First-principles data

## HfO₂ on InGaZnO₄ (both amorphous), Ga atom (bonded to 5 O at 1.84 to 2.11 Å; 6.9 Å into the amorphous InGaZnO4 from the interface) in a stack
HSE06 hybrid DFT results
remark: one small model of the interface
intrinsic-atomic-orbital (IAO) charge of Ga (ground state): 1.06 e

## HfZrO4 (Pc), vacancy of Hf, polar orthorhombic phase, Hf and Zr in alternate (001) planes, charge -1, spin 1/2, about C1 symmetry, nucleus: Zr with 7 O at 2.07 to 2.42 Å, 3.26 Å from the atom with the most spin
r²SCAN on HSE06 geometries results
remark: the state is in doubt
quadrupole coupling eQVzz/h of ⁹¹Zr: -55.1 MHz
net spin on the atom (in its Voronoi cell): -0.003 electrons

## first transition state in the aqueous oxidation of the Si-As bond of SiH2(OH)-AsH2 (a cluster model of arsenic-doped silicon) by HO2⁻, 3 further explicit waters, etchant at 1 mol/L, multistep oxidation; at this point: Si-O forms
ωB97M-V/SMD//B3LYP-D4 results
Si-As Wiberg bond order (bond to the leaving group): 0.95
intrinsic atomic orbital charge on the central Si: 0.96 e
intrinsic atomic orbital charge on the leaving As: -0.11 e
Si-O Wiberg bond order (forming bond): 0.14

## gas-phase dissociation Rh(C5Me5)(CO)⁺ → Rh(CO) + C5Me5⁺
ωB97M-V//ωB97X-D3(BJ) results
remark: not checked against measurements
dissociation energy at 0 K: 3.68 eV

## gas-phase ion-pair formation e⁻ + AsMe2(SMe) → AsMe2⁺ + SMe⁻ + e⁻
CCSD(T)//ωB97X-D3(BJ) results
remark: not checked against measurements
thermochemical threshold energy at 0 K: 8.67 eV

## NiAl (Pm-3m), (2 -1 1) surface, unreconstructed, vicinal to Al-ended (100), second lowest-energy edge termination in PBEsol at midway chemical potentials, whose least coordinated atom is Ni with 8 neighbours, with 1 fewer Al atom per period than the crystal and its terraces would have
DFT (PBEsol) results
remark: not checked against measurements
surface energy (chemical potentials midway between the pure elements' limits): 2.2 J/m²

## pseudomorphic Ir on bare ZrN(100)
DFT (PBEsol) results
remark: the same calculation in r2SCAN+rVV10 missed its lab check on wetting
energy per atom to add monolayer 1 from the unstrained bulk metal (negative if it wets): 1.73 eV
change in surface energy from the first monolayer, against the bulk metal: 2.65 J/m²
binding energy per atom of the first monolayer against free atoms (positive if bound): 6.64 eV

## amorphous 2:2:1 indium-gallium-zinc oxide, O atom (bonded to 1 In, 2 Ga and 1 Zn; to 1 In and 2 Zn without the defect; 3.46 Å from the defect) at interstitial H (charge -1; as a hydroxyl; nearest metals In at 2.5 Å, Zn at 2.5 Å, In at 2.9 Å, Zn at 3.0 Å and In at 3.2 Å)
r2SCAN meta-GGA results
remark: such values missed their lab check; a learned potential made the glass; metals trap two of the electrons, and in HSE06 such forms are almost never as stable as charge +1; includes a lasting rearrangement of the glass
quadrupole coupling C_Q of ¹⁷O: 3.06 MHz
field-gradient asymmetry η: 0.84

## pseudomorphic Zn on TiN(111) with 1 ML O in place of the next N layer
DFT (PBEsol) results
remark: the same calculation in r2SCAN+rVV10 missed its lab check on wetting; an idealized termination
energy per atom to add monolayer 1 from the unstrained bulk metal (negative if it wets): 0.45 eV
energy per atom to add monolayer 2 from the unstrained bulk metal: 0.16 eV
energy per atom to add monolayer 3 from the unstrained bulk metal: 0.09 eV
change in surface energy from the first monolayer, against the bulk metal: 0.92 J/m²
binding energy per atom of the first monolayer against free atoms (positive if bound): 1.14 eV

## isolated neutral Cs–W diatomic system, lowest-energy state found, classical scattering from the repulsive branch, as a function of c.m. collision energy
scalar-relativistic ωB97M-V results
remark: not checked against measurements
momentum-transfer cross section (at 100 eV): 5.93 Å²
momentum-transfer cross section (at 300 eV): 3.82 Å²
momentum-transfer cross section (at 1000 eV): 2.17 Å²
momentum-transfer cross section (at 3000 eV): 1.22 Å²

## the gas-phase dissociative electron attachment e⁻ + Ru(allyl)Cl(CO)2 → RuCl(CO)2 + allyl⁻
B2GP-PLYP-D3(BJ)//ωB97X-D3(BJ) results
remark: not checked against measurements
thermochemical threshold energy at 0 K: 2.05 eV

## clean Ru(0001) surface, reaction HfCp(NMe2)3 → C11H22HfN3* + H* (by C-H scission; HfCp(NMe2)3 = (cyclopentadienyl)tris(dimethylamido)hafnium) at a full inhibitor layer of diethyl sulfide (bound by Et2S → C2H5S* + C2H5*; 2.5 per nm²), supercell area of 1.57 nm²
r²SCAN+rVV10 results
remark: not checked against measurements; an unconfirmed saddle; the inhibitors move aside, over an unknown barrier
transition-state energy (relative to the separated reactants): 0.29 eV
activation barrier (from the adsorbed state): 1.19 eV
shift of the transition-state energy by the inhibitor (inhibited less uninhibited surface, each at its best site): 3.35 eV